DFT results

Task: estimate the r²SCAN+rVV10 result for AgGaGeSe4 (I-4, no. 82).
Answer: root mean square atomic displacement (Ag, ∥ c, 298 K) 0.150 Å, rms displacement of Ag perpendicular to c at 298 K 0.150 Å, root mean square atomic displacement (Ga, ∥ c, 298 K) 0.106 Å, rms displacement of Ga perpendicular to c at 298 K 0.118 Å, root mean square atomic displacement (Ge, ∥ c, 298 K) 0.100 Å and rms displacement of Ge perpendicular to c at 298 K 0.101 Å

Q: What does r²SCAN+rVV10 give for Bi3InS6 (Cmc21, no. 36)?
A: The u_rms(Bi) along a at 298 K is 0.154 Å, the rms vibrational amplitude of Bi in the b direction at 298 K is 0.148 Å, the root mean square atomic displacement (Bi, ∥ c, 298 K) is 0.125 Å, the u_rms(In) along a at 298 K is 0.139 Å, the rms vibrational amplitude of In in the b direction at 298 K is 0.121 Å and the root mean square atomic displacement (In, ∥ c, 298 K) is 0.094 Å.